{"formula": "GaN (gallium nitride)", "case": "vacancy-tin pair (VGa–SnGa), charge +1, spin 3/2, about Cs symmetry, nucleus: Ga with 4 N at 1.93 to 1.95 Å, 1.93 Å from the atom with the most spin, mean of 2 alike, the higher in isotropic coupling's size of 2 such", "xc": "HSE06 hybrid DFT", "remark": "the ground state is unsure; the isotropic part lacks core polarization", "smallest-magnitude principal value of the ⁶⁹Ga hyperfine tensor [MHz]": -34.5, "⁶⁹Ga principal hyperfine coupling constant (second largest in magnitude) [MHz]": -35.0, "⁶⁹Ga principal hyperfine coupling constant (largest in magnitude) [MHz]": -35.6}